crystal & symmetry & system & method & remark & result \\
\hline
the gas-phase dissociative electron attachment e⁻ + MoCp2(NH2) → MoCp2 + NH2⁻ & - & - & ωB97M-V//ωB97X-D3(BJ) & not checked against measurements & 0 K thermochemical limit for the reaction 1.66 eV \\
gaseous ethoxytrimethylsilane (SiMe3(OEt)) & - & O atom (bonded to C and Si), isolated molecule & r2SCAN+rVV10 & - & bond distance R(O–C) 1.42 Å; bond distance R(O–Si) 1.65 Å \\
HBr adsorbed on Al-terminated γ-TiAl(110) & - & - & r2SCAN+rVV10//rev-vdW-DF2 & the same calculation in rev-vdW-DF2 missed its lab check; the slab's lower magnetic state isn't used & binding energy to the surface (negative if bound) -0.28 eV \\
diamond (C) & - & H–C complex (H_i–C_i), charge +1, Cs symmetry, atom: the defect's C, with 1 H and 3 C as neighbours & r²SCAN & - & Einstein frequency along the stiffest axis (all other atoms fixed) 1474 cm-1; ν̃_E (intermediate-stiffness axis, all other atoms fixed) 1255 cm-1; Einstein wavenumber along the softest principal axis (all other atoms fixed) 1068 cm-1 \\
non-polar orthorhombic (Pbcn) HfO2 with Ce on 6.25% of the cation sites & - & clamped to the polar phase's (111) plane at +3% biaxial strain, in its own lowest orientation, one quasi-random Hf30Ce2O64 cell & r2SCAN+rVV10 & not checked against measurements & smallest pseudocubic lattice constant 5.043 Å; intermediate edge length of the pseudocubic cell 5.232 Å; largest pseudocubic lattice parameter 5.569 Å \\
ScRu3C & Pm-3m & r2SCAN lattice parameters and atomic positions & PBEsol + Boltzmann transport with a constant mean free path & not checked against measurements & Δρ_⊥/ρ_0 (orbital, averaged over three axes, Bλ = 100 T·nm) 1.4 %; Δρ_⊥/ρ_0 (orbital, averaged over three axes, Bλ = 1000 T·nm) 33 %; ordinary (orbital) longitudinal magnetoresistance averaged over three axes at a field–mean-free-path product of 100 T nm 0.56 %; ordinary (orbital) longitudinal magnetoresistance averaged over three axes at a field–mean-free-path product of 1000 T nm 4.1 % \\
Si(111) terminated with one Cl per outermost Si atom & - & etch step (*Si)3SiCl + HCl(g) → (*Si)2SiCl2 + *SiH (HCl breaking the Si-Si back bond), periodic surface cell, 1.15 nm² in area & rev-vdW-DF2//r2SCAN+rVV10 & not checked against measurements; other bonds change too & reaction energy relative to the separated reactants 1.11 eV \\
alpha-GaN & - & N vacancy defect, charge 0, spin 1/2, about Cs symmetry, nucleus: Ga with 4 N at 1.94 to 1.96 Å, 6.05 Å from the atom with the most spin, mean of 2 alike & PBEsol on HSE06 geometries & the isotropic part lacks core polarization & isotropic hf interaction constant a of ⁶⁹Ga 32.2 MHz; anisotropic part (A∥ − a_iso)/2 of the ⁶⁹Ga hyperfine interaction 2.20 MHz \\
combined attack of HF(aq) and H3O⁺(aq) that cleaves the Si–N bond in silicon nitride modeled as the cluster Si(NH2)2F-NHSiH3 & - & 3 additional explicit water molecules, 1 M preassociated etchant, associative pathway & B3LYP-D4/C-PCM & this method missed its lab check; probably overstates the barrier, as another protonated group would leave first; ωB97M-V's Si-N barriers are far below those from measured etch rates & rise in G at 25 °C evaluated between the same two points as the ωB97M-V barrier 30.2 kJ/mol \\
InGaZnO4 & P2/m & S replacing O, Ga and Zn ordered in rows, charge 0, on the O site with 1 Ga at 1.94 Å and 3 In at 2.21 to 2.23 Å, atom: Ga with 4 O at 1.91 to 1.93 Å and 1 S at 2.23 Å, 2.2 Å from the defect & r²SCAN & - & QTAIM atomic charge of Ga in the ground state 1.83 e; Bader charge difference Δq of Ga (defective minus pristine crystal) -0.10 e \\
the gas-phase dissociative ionization e⁻ + CHBr → CH + Br⁺ + 2 e⁻ & - & - & B2GP-PLYP-D3(BJ)//ωB97X-D3(BJ) & this method's mean absolute error is over its lab check's limit; a ground state's spin is unsure & 0 K thermochemical limit for the reaction 14.92 eV \\
clean (110) surface of tungsten & - & HfCl4 adsorbed on a full inhibitor layer of butyltrihydroxysilane (bound by Si(nBu)(OH)3 → SiC4H11O3* + ½ H2; 5.4 per nm²), 1.48 nm² of surface per supercell & optB88-vdW//r2SCAN+rVV10 & not checked against measurements & energy of molecular adsorption, with negative values meaning bound -0.54 eV \\